At the HISS + transition-state theory with r2SCAN prefactors level, the O$_2$ interstitial in amorphous In-Ga oxide with a cation ratio of In:Ga = 1:2 (mean over sites beside voids) (remark: a learned potential made the glass; not checked against measurements; it may sooner change its charge at most sites; a lower hop is often missed; one hop doesn't show how mobile it is) shows a log10 rate of the lowest-barrier O$_2$ diffusion hop, in s⁻¹, charge state 0, T = 100 °C of -10.4, a log10 rate of the lowest-barrier O$_2$ diffusion hop, in s⁻¹, charge state 0, T = 250 °C of -3.9 and a log10 rate of the lowest-barrier O$_2$ diffusion hop, in s⁻¹, charge state 0, T = 400 °C of -0.3.